DFT results

crystal & space group & functional & density of states N(E) averaged over approximately E$_{F}$ ± 0.4 eV [states/eV per atom] & degree of spin polarisation around E$_{F}$ [%] & largest single-site spin moment (m$_{max}$) [Bohr magnetons] \\
\hline
V$_{2}$W$_{2}$STe$_{7}$ & P3m1 & rev-vdW-DF2 & 0.424 & -5.99 & 0.827 \\